- BeCd4S5 (I-4), P substituting for S (P_{S}) (next to 4 Cd), 1 in 15: HSE06 hybrid DFT calculated widest band gap in the vicinity of the Fermi level 1.790 eV, calculated ε(lowest unoccupied) − ε(highest occupied) 0.293 eV, cell spin magnetic moment 0.997 μB, maximum spin magnetic moment on a single atom 0.258 μB
- FeCo2Ni (P3m1): PBEsol+DMFT largest long-lived d-shell local moment in the paramagnetic state 1.526 μB, largest instantaneous d-shell magnetic moment 2.263 μB
- Sr2Ni2SnSi3 (Cm): HSE06 hybrid DFT near-Fermi-level density of states (DOS, window half-width ≈ 0.4 eV) 0.318 states/eV per atom, ΔH_mix relative to SrNiSi2 (Cmcm) and SrNiSn2 (Cmcm) 23.53 meV/atom
- HfNbIn (I4mm), (110)-oriented surface, 7.5 Å film: r2SCAN meta-GGA near-Fermi-level density of states (DOS, window half-width ≈ 0.2 eV) 1.302 states/eV per atom
- Fe5Co3B8 (Pmm2): PBEsol+DMFT largest long-lived d-shell local moment in the paramagnetic state 0.757 μB, largest instantaneous d-shell magnetic moment 1.821 μB
- PtPd3Ga4 (R3), Al substituting for Ga (Al_{Ga}) (next to 6 Ga, 6 Pd and 1 Pt), 1 in 16: SevenNet-0 (machine-learned potential) ΔE_sub -0.6 eV
- Au2Ag (Cmcm), neutral Ag interstitial, 36-atom cell: HSE06 hybrid DFT (remark: doubtful) near-Fermi-level density of states (DOS, window half-width ≈ 0.4 eV) 0.225 states/eV per atom
- In4GaNAs4 (I-4): r2SCAN meta-GGA formation energy from the elements -0.3 eV atom⁻¹
- In5Ga3P4As4 (R3m), neutral P vacancy (site 1 of 4), 48-atom cell: r2SCAN meta-GGA maximum spin magnetic moment on a single atom 0.089 μB
- AgCu6 (R-3): EAM (force field) C44 34.40 GPa, ν (Hill average) 0.366, polycrystalline longitudinal elastic wave velocity vl 4.651 km/s, transverse elastic wave velocity in the polycrystal 2.138 km/s, Debye temperature from elastic constants 307.3 K
- cubic CaZrF6, (001)-oriented surface, 12.8 Å film: WC calculated Eg 6.6 eV
- HfNb2Sb (Cmcm): HSE06 hybrid DFT formation energy from the elements -0.4 eV atom⁻¹
- SnF3 (C2/c), O substituting for F (site 1 of 3), 1 in 36: HSE06 hybrid DFT (remark: doubtful) calculated widest band gap in the vicinity of the Fermi level 1.391 eV
- Ge6SSe4Te (P1), neutral Ge vacancy (site 6 of 6), 24-atom cell: DFT-LDA calculated widest band gap in the vicinity of the Fermi level 0.358 eV, calculated ε(lowest unoccupied) − ε(highest occupied) 0.000 eV
- TiBiSe2 (P-6m2), (11-20)-oriented surface, 7.0 Å film: BEEF-vdW (remark: doubtful: it includes the strain energy of another functional's geometry) surface energy σ 0.6 J/m²
- HfTi2O6 (Cm), neutral Ti monovacancy (V_{Ti}) (site 1 of 2), 36-atom cell: r2SCAN+rVV10 cell spin magnetic moment 4 μB, maximum spin magnetic moment on a single atom 0.765 μB
- Zr7TaHg8 (I4/mmm), middle pair: r2SCAN+rVV10 near-Fermi-level density of states (DOS, window half-width ≈ 0.4 eV) 0.842 states/eV per atom
- TiIrGe (P-6m2), Sb substituting for Ge (Sb_{Ge}), 1 in 12: DFT (PBEsol) (remark: doubtful) ΔE_sub 1.0 eV
- KAgRuCl6 (P312), neutral interstitial He atom (He_{i}), 27-atom cell: DFT (PBEsol) cell spin magnetic moment 6 μB, maximum spin magnetic moment on a single atom 1.118 μB
- HfAu5Zn4 (P4/mmm): DFT (PBEsol) volume per atom 16 Å³ per atom
- Co4NiIn5 (P4/mmm), (110)-oriented surface, 8.7 Å film: HSE06 hybrid DFT (remark: doubtful) WF 4.1 eV
- Sb2Se3 (P21/c), sheet, 1 layer: vdW-DF-C09 calculated Eg 1.4 eV [lab value: bulk Sb2Se3 (orthorhombic, Pnma): band gap 1.2 eV (0 K, approximate)]
- ordered Ba0.2Sr0.8O (C2/m), (010)-oriented surface, 3.7 Å film: HISS calculated Eg 3.5 eV
- MgAl2O4 (Cmcm), Ga substituting for Al (Ga_{Al}), 1 in 20: GW (G0W0@r2SCAN) calculated widest band gap in the vicinity of the Fermi level 8.020 eV, calculated ε(lowest unoccupied) − ε(highest occupied) 8.020 eV